Computed values

* CaLa2CoO6 in R-3: PBEsol+DMFT at 600 K with no U on the anions, paramagnetic, from the conductivity under 0.5 eV (remark: as a metal, which may be false) plasma energy from the DMFT conductivity integrated up to 0.5 eV 0.42 eV
* TiNbB2 in Amm2, start: PBEsol: G₀W₀@PBEsol G0W0 quasiparticle weight at the Fermi level (PBEsol starting point) 0.7, Fermi-level band narrowing in one-shot GW starting from PBEsol -9 %, G0W0 occupied bandwidth (PBEsol starting point) 11.49 eV
* LiSr3In in Cmcm: r2SCAN+rVV10 mean interband contribution to Im ε between 800 and 2500 nm 26.6, volume-normalized absorption cross-section of a small spherical particle in water, averaged over λ = 700–1350 nm 8.2 μm² per μm³, volume-normalized absorption cross-section of a small spherical particle in water, averaged over λ = 400–700 nm 38.2 μm² per μm³
* Ti3Co4Ga in R-3m: r2SCAN average volume per atom 13 Å³ per atom
* Ti5GeSi2 in I4/mcm, (112) surface: r2SCAN WF 3.4 eV
* Pt3Cd2 in R32: r2SCAN transport spin polarization (negative if minority spins dominate) 0.00 %, lowest plasma frequency ωp along any direction 3.54 eV, largest principal plasma frequency 3.72 eV, resistivity–MFP product 16.1 10⁻¹⁶ Ω m², best-axis ρλ product 13.4 10⁻¹⁶ Ω m², ρ × λ (worst-case axis) 18.0 10⁻¹⁶ Ω m²
* Ca2TeCl2 in P-3m1: r2SCAN+rVV10 G 18 GPa, modulus of elasticity in tension 47 GPa
* CdZn3S4 in Pmn21: r2SCANh low-frequency dielectric constant 8
* Na2Zn16Al in R3m: r2SCAN density 6.20 g/cc, formation energy with respect to competing phases 43 meV atom⁻¹, atomization energy per atom 1.59 eV per atom, total DOS at the Fermi energy 0.29 per eV per atom
* (110) ScNi4Sn surface in F-43m, without spin polarization: r2SCAN surface formation energy 1.8 J/m²
* KPd6Se2 in P4/mmm: r2SCAN ħω_p (r²SCAN) 2.63 eV, line resistivity at 8 nm linewidth and 300 K (square cross-section, r2SCAN) 79.4 uOhm cm, Ziman resistivity ρe-ph at T = 77 K (r²SCAN) 14.82 uOhm cm, Drude relaxation time at 300 K (r2SCAN) 9.2 fs, phonon-limited (1/ρ)(dρ/dT) at T = 300 K from r2SCAN 0.349 % per K, maximum-to-minimum directional resistivity ratio from the r²SCAN functional 1.41
* NaLuTi2O6 in Pmn21: HSEsol formation energy per atom -3.2 eV per atom
* alpha-quartz-type beryllium difluoride: Boltzmann equation in r2SCAN fractional contribution of intermode tunnelling to κph at T = 300 K from the phonon Boltzmann equation in r2SCAN 16.26 %, ratio of largest to smallest principal lattice thermal conductivity at 300 K from the phonon Boltzmann equation at the r²SCAN level 1.51, r2SCAN BTE phonon thermal conductivity κph in the direction of poorest heat conduction at 300 K 2.36 W/m-K, average phonon linewidth-to-frequency ratio at 300 K from the Boltzmann transport equation with r2SCAN 3.98 %, directionally averaged lattice contribution to the thermal conductivity at 300 K (DFT, r2SCAN) 2.8 W/m-K
* Cs3ErTe3 in C2/m: full matrix elements in PBEsol, on HSE06's bands full-matrix-element hole mobility 1.7 cm²/Vs
* ZnInGaSe4 in I-4: r2SCANh calculated minimum direct band gap 2.33 eV, calculated SOC-corrected band gap 2.20 eV, density 5.17 g/cc, formation energy with respect to competing phases 0 meV atom⁻¹
* Mn3Fe2Si3 in P63/mcm: r2SCAN ωp,mid/ωp,max (principal values) 0.60, solar absorptance αs (flat surface) 46 %, luminous transmittance in daylight (200 nm film) 0.00 %, −Re(ε)/Im(ε) at a wavelength of 555 nm 0.00, reflectivity at 555 nm 51 %, polarised reflectance contrast ΔR at 555 nm 2 points